First-principles data

With r2SCAN on HSE06 geometries, we obtain for the P_Si-v_Si associate in zinc-blende carborundum (3C polytype, charge -1, spin 1, about Cs symmetry, nucleus: C with 3 Si at 1.82 to 1.83 Å, 3.32 Å from the atom with the most spin) (remark: in a test radical the isotropic part was over 25% off the all-electron value) an isotropic ¹³C hyperfine coupling a of 79.6 MHz and an axial ¹³C hyperfine coupling b (A∥ = a + 2b) of 23.0 MHz.

Calculations on a Si vacancy (V_Si) near the interface of a coherent Si0.5Ge0.5 film on Si(001) (d = 2.0 Å into Si from interface 1, 4 bonded Si neighbours) with HSE06 (remark: one site in one model; a nearby site is lower; a lower state of another sort isn't counted; this method missed its lab check) yield a vertical level above valence band of Si0.5Ge0.5 (charge 0 to -1) of 0.48 eV, a relaxation energy after the vertical transition (charge 0 to -1) of 0.21 eV, a vertical level above valence band of Si0.5Ge0.5 (charge -1 to 0) of 0.10 eV, a relaxation energy after the vertical transition (charge -1 to 0) of 0.17 eV and a mass-weighted displacement ΔQ between the charge states (0/-1) of 3.8 amu^½ Å.

Calculations on 3C-SiC (space group F-43m) doped with 3.0×10²¹ cm⁻³ Mg occupying 6.25% of the C sites (periodic impurity array (q = 0), undoped r2SCAN latt. params., site sym. 3m, w/o SOC) with HSE06 on r2SCAN geometries (remark: not checked against measurements; another form is close in energy, and other methods may prefer it; the conduction band edge is ill-defined) yield a shift on doping of the lowest level into which the conduction band edge splits of -0.574 eV, a spectral weight of the lowest level into which the conduction band edge splits of 22 %, a shift on doping of the second-lowest level into which the conduction band edge splits of -0.033 eV, a spectral weight of the second-lowest level into which the conduction band edge splits of 42 %, a shift on doping of the third-lowest level into which the conduction band edge splits of 0.154 eV and a spectral weight of the third-lowest level into which the conduction band edge splits of 30 %.

With CCSD(T)//ωB97X-D3(BJ), we obtain for the gas-phase dissociative ionization e⁻ + PtCp(OH) → PtCp⁺ + OH + 2 e⁻ (remark: not checked against measurements; a ground state's spin is unsure) a thermochemical threshold energy at 0 K of 10.93 eV.

With HSE06, we obtain for an O vacancy whose neighbors include 2 N in place of 2 O, near the interface of a-Al2O3 on a-InGaZn4O7 (z = 0.1 Å into amorphous Al2O3, with z = 0 at interface 1) (remark: one site in one model; involves a charge at which two N have bonded as N2 or its anion; the defect moves or rebonds away from this site; includes a wider rearrangement of the stack; this method missed its lab check) a transition level above valence band of amorphous InGaZn4O7 (+6/+5) of 1.22 eV, a transition level above valence band of amorphous InGaZn4O7 (+5/+4) of 1.41 eV and a transition level above valence band of amorphous InGaZn4O7 (+5/+3) of 1.41 eV.

With r²SCAN, we obtain for an In atom (bonded to 6 O; 3.77 Å from the defect) at interstitial H (charge -1; as H on metal; nearest metals In at 1.7 Å, Ga at 2.6 Å, In at 2.8 Å, In at 3.0 Å and In at 3.4 Å) in amorphous In-Ga oxide (In:Ga = 2:1) (remark: such values missed their lab check, which had only other elements; a learned potential made the glass; usually not the lowest form at this charge; includes a lasting rearrangement of the glass) a quadrupole coupling C_Q of ¹¹⁵In of 178 MHz and a field-gradient asymmetry η of 0.89.

With optB86b-vdW on r2SCAN geometries, we obtain for Sb dissolved in hafnium(IV) carbide in Fm-3m, #225 (chemical potentials bounded by the elemental phases or spontaneous vacancy formation, competing compounds not considered) (remark: the same calculation in r2SCAN missed its lab check; this route is in doubt) an equilibrium activation energy of diffusion by Hf vacancies, from its most stable site (Hf-rich) of 13.00 eV and an equilibrium activation energy of diffusion by Hf vacancies, from its most stable site (C-rich) of 10.09 eV.

With HISS, we obtain for near-interfacial V_O defect with one S atom added, a-HfO2 on a-In2O3 (z = 5.4 Å into amorphous HfO2, with z = 0 at interface 1) (remark: one site in one model; a nearby site is lower; a lower state of another sort isn't counted; a lower structure may be missing; the defect moves or rebonds away from this site; includes a wider rearrangement of the stack; an unsure charge correction; its depth differs with its charge; not checked against measurements) a binding energy (positive if bound) relative to a free S atom (Fermi level at the VBM of amorphous In2O3) of 14.24 eV and a binding energy (positive if bound) relative to a free S atom (Fermi level at mid-gap of amorphous In2O3) of 8.32 eV.

Calculations on the Sc_Zr-v_O associate in monoclinic zirconium(IV) oxide in P21/c, #14 (charge 0, spin 1/2, on the O site with 3 Zr at a mean 2.09 Å, about C1 symmetry, nucleus: Zr with 7 O at 2.06 to 2.27 Å, 3.4 Å from the atom with the most spin) with DD-PBE0 on HSE06 geometries (remark: hardly checked against measurements for such a metal; much of the isotropic part may be the PAW potential's error; the isotropic part is numerically unsure by about 3 MHz; the orbital term is left out, and may be large; the isotropic part lacks core polarization) yield an isotropic ⁹¹Zr hyperfine coupling a of -8.60 MHz.

Calculations on the recoil ejection of HfCl2 from the surface of amorphous HfO2 with 6.7 OH per nm², then modified (OH replaced by Cl: 3.3 per nm²) (kick along the outward normal to the group HfCl2 as a whole with ligands that it shared with its neighbours, which has 5 Hf-O and 2 Cl-Hf bonds to the surface and whose Hf lies 3.39 Å below the highest atom, 1.19 nm² cell at 0 K) with r²SCAN (remark: a learned potential made the glass) yield a mean Bader charge of the O bonded to it (before the kick) of -1.32 e.

With HSE06 on r2SCAN geometries, we obtain for an O atom (bonded to 2 In and 1 Ga; 2.87 Å from the defect) at an O vacancy holding one H (charge +1; as H on metal; the missing O was bonded to 1 In and 2 Ga; nearest metals Ga at 1.6 Å, Ga at 2.0 Å, In at 2.5 Å, Ga at 3.3 Å and Ga at 3.6 Å) in amorphous In-Ga-O with In:Ga = 1:5 (remark: such values missed their lab check; a learned potential made the glass) a quadrupole coupling C_Q of ¹⁷O of 4.92 MHz.

With HSE06, we obtain for the In_As defect in CuAu-type In0.5Ga0.5As (ordered alloy, lowest-energy configuration for each charge state) (remark: the spin is unsure; a charge isn't stable at this strain; not checked against measurements) a transition level above the valence band top at -2% biaxial strain in the (001) plane (+1/0) of -0.055 eV.

With G0W0@ωB97X-D3(BJ)//ωB97X-D3(BJ), we obtain for gaseous SiF4 (name: silicon tetrafluoride) a binding energy of occupied level 1 (counted from the highest, with levels of like energy grouped) of 16.5 eV, a binding energy of occupied level 2 (counted from the highest, with levels of like energy grouped) of 17.6 eV and a binding energy of occupied level 3 (counted from the highest, with levels of like energy grouped) of 19.4 eV.

With LDA, we obtain for layered hexagonal (held flat) AlN with Be on 12.5% of the cation sites and Zr on 12.5% of the cation sites (stress-free, one quasi-random Al36Be6Zr6N48 cell) (remark: not checked against measurements) a lattice constant a of 3.295 Å and a lattice constant c of 4.236 Å.

With rev-vdW-DF2, we obtain for the boron atom adsorbed on the Ni/Si termination of NiSi(010) (axes b < a < c, 1.7 B atoms/nm², most stable site) a largest displacement of a host atom of 0.26 Å and a strain energy of the host lattice of 0.22 eV.

Calculations on the band of the antisymmetric Si-N stretch of NH bonded to two Si (one mode per cell) at the reacting site after the step N-H* + MoCl5 → N-MoCl4* + HCl on β-Si3N4(0001) with 6.0 NH2 and 6.0 NH per nm² (1.5 nm² cell) with r2SCAN+rVV10 (remark: other bonds also changed, which the equation doesn't show; the product may have lower forms) yield a mean length of the stretching bonds of 1.709 Å and a Cartesian force constant between the bond's two atoms (along the bond) of 20.5 eV/Å².

Calculations on the Sc_Ga-N_i associate in wurtzite gallium mononitride in P63mc, #186 (charge +1, spin 1, about Cs symmetry, nucleus: Ga with 4 N at 1.95 to 1.96 Å, 3.62 Å from the atom with the most spin) with HSE06 (remark: the isotropic part lacks core polarization) yield a principal ⁶⁹Ga hyperfine value (smallest in size) of -4.95 MHz, a principal ⁶⁹Ga hyperfine value (middle in size) of -6.26 MHz and a principal ⁶⁹Ga hyperfine value (largest in size) of -6.28 MHz.

Calculations on the reaction Al(N(CH3)2)3* → Al(N(CH3)2)2* + N(CH3)2* on Al/Ru-terminated RuAl(110) with rev-vdW-DF2 (remark: this method missed its lab check) yield an activation barrier from the adsorbed reactant of 0.59 eV and an energy of the transition state relative to the gas-phase reactant of -2.37 eV.

Calculations on the reaction Fe(CO)5 → Fe(CO)4* + CO (neutral ligand's displacement) on OH-terminated α-Al2O3(0001) with a bridging-OH coverage of 15.3 per nm² (surface supercell of 1.37 nm²) with ωB97M-V//r2SCAN+rVV10 (remark: not checked against measurements) yield an adsorption energy before reaction (negative if bound) of -0.64 eV, a reaction energy (from the separated reactants to the separated products) of 0.48 eV, a reaction energy (from the separated reactants to the adsorbed products, before desorption) of 0.25 eV and a desorption energy of the gaseous product of 0.23 eV.

With r2SCAN+rVV10, we obtain for a ferroelectric o-phase (Pca21) Hf0.5Zr0.5O2 (001) layer between two grounded Ta-terminated TaN (111) contacts (8 cation planes thick, ordered alloy, rock-salt TaN strained to fit the film, abrupt single-domain model, polarization counted from cubic fluorite, with 1/2 O added and 1/2 H added for each outermost cation at its top interface, polarized away from the top interface, planes counted from the interface that the polarization points away from) (remark: not checked against measurements; an electrode reconstructed) a mean cation Bader charge in cation plane 1 of 2.58 e, a mean cation Bader charge in cation plane 2 of 2.66 e, a mean cation Bader charge in cation plane 3 of 2.67 e, a mean cation Bader charge in cation plane 4 of 2.67 e, a mean cation Bader charge in cation plane 5 of 2.67 e and a mean cation Bader charge in cation plane 6 of 2.67 e.

Calculations on the reaction CH3CH(CH3)OH* → CH3C(CH3)OH* + H* on Ir(111) precovered with 1.9 (Cp) per nm² (1.61 nm² cell) with harmonic transition-state theory on RPBE//rev-vdW-DF2 (remark: the layer has a lower arrangement that the search missed; any barrier to entering the layer is left out; may be too fast, as any rise to the separated fragments isn't counted) yield a log10 of the reaction probability per collision from the gas (300 °C, if the layer doesn't block it) of -15.2.

Calculations on a shorted capacitor of polar (Pca21) Hf0.5Zr0.5O2 (001) between RuAl(110) electrodes (8 cation planes thick, ordered alloy, CsCl-type RuAl strained to fit the film, abrupt single-domain model, polarization counted from cubic fluorite, with 1/2 O added for each outermost cation at its top interface, polarized toward the top interface, planes counted from the interface that the polarization points away from) with r2SCAN+rVV10 (remark: not checked against measurements) yield an out-of-plane polar cation-anion offset in cation plane 8 of 0.30 Å.

Calculations on an H atom (neighbours Ga at 1.59 Å (which has 4 O), Ga at 1.74 Å (3 O); nearest O at 2.39 and 2.49 Å) at an O vacancy holding one H (charge 0; as H on metal; the missing O was bonded to 1 In and 2 Ga; nearest metals Ga at 1.7 Å, Ga at 1.7 Å, Zn at 2.9 Å, In at 3.4 Å and Zn at 3.5 Å) in a-InGaZnO4 model prepared by cooling at 270 K/ps with r²SCAN (remark: a learned potential made the glass; this form is never the stable one in HSE06) yield a net s spin on the atom (in its PAW sphere) of 0.001 electrons.

With RPBE, we obtain for a Cl monomer on W(100) (remark: not checked against measurements) an adsorption energy from the free atom (negative if bound) of -4.221 eV.